Calculated properties

| Compound | System | Theory | Remark | Core-level In 3d5/2 binding-energy shift (relative to the substrate's own line) [eV] | Initial-state part of the In 3d5/2 shift (relative to the substrate's own line) [eV] | Final-state (screening) part of the In 3d5/2 shift (relative to the substrate's own line) [eV] |
|---|---|---|---|---|---|---|
| bare (110) face of InP | surface In atom (bonded to 3 P, and to O of the adsorbate; 2.5 Å below the adsorbate-free surface's top heavy atom) beside intact adsorbed O2, 0.68 nm⁻² coverage | r2SCAN ΔSCF on r2SCAN+rVV10 geometries | its lab check passed, but had no case like this; a bond of the surface opens | 0.15 | -0.02 | 0.17 |